Simulation summary

Q: What does DFT-HSE06 give for Ga1 Rb1 Te2 (space group I4/mcm)?
A: The theoretical least direct gap is 1.88 eV, the theoretical band gap with spin-orbit coupling is 1.27 eV and the theoretical least direct gap with spin-orbit coupling is 1.87 eV.